[PBEsol] TiAg₂Al (P4mm): phonon-limited resistivity at 300 K = 17.1 μΩ cm
[PBEsol] IrCuAl₂ (P4/mmm): elastic constant C13 = 152.6 GPa, elastic constant C33 = 219.6 GPa, elastic constant C44 = 118.8 GPa, Poisson's ratio (Hill average) = 0.302, longitudinal speed of sound in a polycrystal = 5.455 km/s, transverse speed of sound in a polycrystal = 2.906 km/s
[PBEsol] VWCS (R3m): elastic Debye temperature = 442.2 K
[PBEsol] silver subfluoride (Ag₂F): density of states within about 0.2 eV of the Fermi level = 0.123 states/eV per atom, Drude plasma energy (mean over directions) = 4.707 eV, Drude plasma energy (in the basal plane) = 5.458 eV, Drude plasma energy (along c) = 2.627 eV, resistivity times mean free path, ρλ (mean over directions) = 22.72 10⁻¹⁶ Ω m², resistivity times mean free path, ρλ (in the basal plane) = 16.98 10⁻¹⁶ Ω m²